Q: What does HSE06 ΔSCF on r²SCAN+rVV10 geometries give for a C atom (in C3H7O; bonded to H, O and 2 C) of reacted iPrOH (split into C3H7O (on Si) and H (on O)) on dried amorphous SiO2, with strained, exposed Si and 1.4 free OH per nm² (coverage 0.69 per nm²) (remark: its lab check passed, but had no case like this; one small patch, and a learned potential made the glass; the surface is metastable, as it has a lower form; other products may be lower)?
A: The C 1s core-electron binding energy (CEBE) from the adsorbate-free substrate's vacuum level on a scale anchored to one measured line is 292.63 eV.